With PET-OMat-S (machine-learned potential), we obtain for a (110)-oriented surface of AgCrTi2 (P4/mmm) (6.4 Å film) a surface energy γ of 1.83 J/m2. With GGA-PBEsol, we obtain for Bi substituting for Al in D03 Cu3Al (1 in 8) (remark: doubtful) a substitution energy of 2.40 eV. Calculations on a (100)-oriented surface of B2NP (Pmn21) (12.9 Å film) with HISS yield a calculated E_gap of 2.22 eV. With PET-OMAD-S+D3(BJ) (machine-learned potential), we obtain for CaMg2O4Zn (Pmm2) (remark: doubtful: the cell is unstable against strain in DFT) a compression modulus of 152 GPa.